Computed values

Formula & Space group & Case & Theory & Remark & Result \\
\hline
Nb (niobium) & Fm-3m & - & DFT-PBE & - & DOS within ~0.2 eV of E$_{F}$ 1.521 states/eV per atom; Fermi-surface average of v$_{F}$ 4.930 10⁵ m/s \\
Ti$_{4}$C$_{3}$ & R-3m & +3% equibiaxial strain in (10-10), other strain components zero & DFT-PBEsol & - & DOS within ~0.2 eV of E$_{F}$ 0.800 states/eV per atom; avg. in-plane stress (+ = tension) 10.21 GPa \\
TaMoS$_{3}$Se & P3m1 & +0.5% (0001) biaxial strain & optB88-vdW & - & DOS within ~0.2 eV of E$_{F}$ 0.446 states/eV per atom \\
TaSi$_{2}$CGe$_{2}$ & P3m1 & - & DFT-r2SCAN & - & DOS within ~0.2 eV of E$_{F}$ 0.454 states/eV per atom \\
Li3N-type sodium nitride & - & - & DFT-PBEsol & doubtful & DOS within ~0.2 eV of E$_{F}$ 0.102 states/eV per atom \\
Zn$_{2}$Bi & P6/mmm & - & DFT (LDA) & - & DOS within ~0.2 eV of E$_{F}$ 0.421 states/eV per atom; Fermi-surface average of v$_{F}$ 11.24 10⁵ m/s \\
TiCoSi & P-62m & - & rSCAN & - & DOS within ~0.2 eV of E$_{F}$ 0.666 states/eV per atom \\
Sr$_{2}$FeNbO$_{6}$ (strontium iron niobate) & P4/mmm & in the unit cell of Ba$_{2}$FeNbO$_{6}$ & DFT-PBEsol & - & DOS within ~0.2 eV of E$_{F}$ 0.268 states/eV per atom; electron spin polarization in an energy window around E$_{F}$ -43.52 %; maximum spin magnetic moment on a single atom 3.330 μB \\
Cd (cadmium) & R-3m & - & vdW-DF-cx & doubtful: it relaxed to a cell whose proportions differ from the given one's by over 8% & DOS within ~0.2 eV of E$_{F}$ 0.353 states/eV per atom; Fermi-surface average of v$_{F}$ 14.80 10⁵ m/s; ΔE vs. HCP 4.55 meV/atom \\
Co$_{2}$HfSi$_{2}$ & I4/mmm & - & MS2 & - & DOS within ~0.2 eV of E$_{F}$ 0.378 states/eV per atom \\
AlB$_{3}$N$_{2}$Sb$_{2}$ & R3m & - & BLYP & - & DOS within ~0.2 eV of E$_{F}$ 0.098 states/eV per atom \\
Na$_{2}$Sn$_{2}$O$_{5}$ & P4/mmm & - & AM05 & doubtful & DOS within ~0.2 eV of E$_{F}$ 0.064 states/eV per atom \\
TaTiSi$_{2}$ & Pmmm & in the unit cell of ZrTiSi$_{2}$ & DFT-PBEsol & - & DOS within ~0.2 eV of E$_{F}$ 0.651 states/eV per atom; Fermi-surface average of v$_{F}$ 4.665 10⁵ m/s \\
Ga$_{2}$SbBi & P4mm & - & vdW-DF2 & doubtful & DOS within ~0.2 eV of E$_{F}$ 0.282 states/eV per atom \\
MnFe$_{4}$Pd$_{5}$ & P2/m & in the unit cell of MnFe$_{4}$Ni$_{5}$ & DFT-PBE & - & DOS within ~0.2 eV of E$_{F}$ 0.758 states/eV per atom; electron spin polarization in an energy window around E$_{F}$ 14.91 %; maximum spin magnetic moment on a single atom 2.653 μB \\
Zr$_{4}$Al$_{2}$SbP & Pm & +3% equibiaxial strain in (001), other strain components zero & DFT-PBEsol & - & DOS within ~0.2 eV of E$_{F}$ 0.354 states/eV per atom; ΔE vs. the undeformed cell 28.62 meV/atom; avg. in-plane stress (+ = tension) 7.524 GPa \\
FeNiB$_{2}$ & Pmc2$_{1}$ & ε_[100] = -2.25%, uniaxial & DFT-r2SCAN & doubtful & DOS within ~0.2 eV of E$_{F}$ 0.312 states/eV per atom \\
YTaP$_{2}$Cl$_{2}$ & R-3m & under an applied pressure of 6 GPa & DFT-PBE & - & DOS within ~0.2 eV of E$_{F}$ 0.487 states/eV per atom \\
In4PSb3 & P3m1 & on the lattice of In4AsSb3 & DFT-PBE & - & DOS within ~0.2 eV of E$_{F}$ 0.052 states/eV per atom \\
TiSi (titanium monosilicide) & Cmmm & ε_[010] = +2%, uniaxial & DFT-r2SCAN & - & DOS within ~0.2 eV of E$_{F}$ 0.550 states/eV per atom; ΔE vs. the undeformed cell 1.949 meV/atom; σ (uniaxial, tension positive) 2.013 GPa \\
NiSi (nickel monosilicide) & Pmmn & +3.6% (010) biaxial strain & DFT (LDA) & - & DOS within ~0.2 eV of E$_{F}$ 0.295 states/eV per atom; Fermi-surface average of v$_{F}$ 5.861 10⁵ m/s; ΔE vs. the undeformed cell 18.00 meV/atom; avg. in-plane stress (+ = tension) 5.466 GPa \\
PtMoTe$_{4}$ & P-6m2 & -2% (0001) biaxial strain & DFT-PBE & - & DOS within ~0.2 eV of E$_{F}$ 0.405 states/eV per atom \\
ZrTaC$_{2}$ & P4/mmm & - & DFT-PBEsol & - & DOS within ~0.2 eV of E$_{F}$ 0.283 states/eV per atom; Fermi-surface average of v$_{F}$ 7.419 10⁵ m/s \\
Si2CGe & Pmn21 & +0.75% biaxial strain in the (001) plane & DFT-PBE & - & DOS within ~0.2 eV of E$_{F}$ 0.176 states/eV per atom \\
WAlB3 & Cm & - & DFT-PBEsol & - & DOS within ~0.2 eV of E$_{F}$ 0.095 states/eV per atom \\
PtAuPd$_{2}$Zn$_{4}$ & Pmmm & - & DFT-PBEsol & - & DOS within ~0.2 eV of E$_{F}$ 0.265 states/eV per atom \\
InAlPI & P4mm & - & DFT (LDA) & - & DOS within ~0.2 eV of E$_{F}$ 0.329 states/eV per atom; Fermi-surface average of v$_{F}$ 6.310 10⁵ m/s \\
AlW$_{3}$ & P2/m & - & DFT-PBE & - & DOS within ~0.2 eV of E$_{F}$ 0.645 states/eV per atom; Fermi-surface average of v$_{F}$ 3.955 10⁵ m/s \\
SiSn & Pm-3m & - & DFT-PBEsol & - & DOS within ~0.2 eV of E$_{F}$ 0.517 states/eV per atom; Fermi-surface average of v$_{F}$ 14.73 10⁵ m/s; ΔE (vs. I-4m2 phase) 97.10 meV/atom \\
CoZrNi$_{2}$Si$_{4}$ & Pm & in the unit cell of CoPtNi$_{2}$Si$_{4}$ & DFT-r2SCAN & - & DOS within ~0.2 eV of E$_{F}$ 0.347 states/eV per atom \\
WSnS$_{4}$ & P3m1 & - & rVV10 & - & DOS within ~0.2 eV of E$_{F}$ 0.262 states/eV per atom \\
LuVO3 & Pm-3m & on the lattice of PrVO3 & DFT-PBEsol & - & DOS within ~0.2 eV of E$_{F}$ 0.566 states/eV per atom \\